Calculated properties

With r2SCAN, we obtain for an O atom (bonded to 1 In, 1 Ga and 1 Zn; to 1 In and 2 Ga without the defect; 2.16 Å from the defect) at an O vacancy (charge +2; the missing O was bonded to 1 Ga and 3 Zn; nearest metals Zn at 1.8 Å, Ga at 2.0 Å, Zn at 2.8 Å, Zn at 2.8 Å and In at 3.5 Å) in low-density a-InGaZnO4 (ρ = 5.24 g/cm³) (remark: not checked against measurements; a learned potential made the glass; includes a lasting rearrangement of the glass; without the cell's charged background, about 0.2 eV higher per unit of positive charge; with the core hole its sign may differ) an initial-state oxygen 1s core-electron binding energy minus its mean value in the film without defects of 0.06 eV and an initial-state oxygen 1s core-electron binding energy minus that of the same atom without the defect of -0.20 eV.